| formula | system | theory | defect bond length d_F-Ge from a single-k-point calculation in the 64-site supercell [Å] |
|---|---|---|---|
| diamond-cubic germanium | Ga_Ge-Fᵢ, charge 0, at the measured lattice, C1 point symmetry with approximate Cs | PBEsol | 1.885 |